β-Cu$_2$P$_2$O$_7$
functional: r2SCAN and HSE06
optical dielectric constant: 3.10
ε$_{ionic}$: 5.00
refr. index: 1.76
optical birefringence: 0.153
below-gap reflectance: 0.076
electronic dipole polarizability: 11.9 Å³ per formula unit

Sr2CaP4 (space group Fdd2)
functional: r2SCAN and r2SCAN+rVV10
optical dielectric constant: 8.52
ε$_{ionic}$: 7.26
refr. index: 2.92
optical birefringence: 0.286
below-gap reflectance: 0.240
electronic dipole polarizability: 29.4 Å³ per formula unit

Ge-fresnoite (TiBa$_2$Ge$_2$O$_8$) (space group No. 100)
functional: HSE06 hybrid DFT
optical dielectric constant: 3.12
refr. index: 1.77
optical birefringence: 0.020
below-gap reflectance: 0.077
electronic dipole polarizability: 20.4 Å³ per formula unit

LaInGeS4 (space group P21)
functional: HSE06 hybrid DFT
optical dielectric constant: 6.11
refr. index: 2.47
optical birefringence: 0.167
below-gap reflectance: 0.180
electronic dipole polarizability: 27.3 Å³ per formula unit